DFT results

crystal  space group  functional  result
ScSbO$_4$  Cmmm  PET-OMAD-S (machine-learned potential)  G$_H$ 77.67 GPa; VRH-averaged elastic modulus E 203.2 GPa; ν$_{VRH}$ 0.308; polycrystalline longitudinal sound velocity 7.229 km/s; v$_t$ (polycrystal) 3.805 km/s; Debye temperature (elastic) 554.8 K
ZnCd$_3$SeTe$_3$  R3m  SevenNet-0 (machine-learned potential)  G$_H$ 9.28 GPa; VRH-averaged elastic modulus E 25.52 GPa; C$_{11}$ 43.64 GPa; C$_{12}$ 26.19 GPa; C$_{13}$ 27.42 GPa; C$_{33}$ 62.91 GPa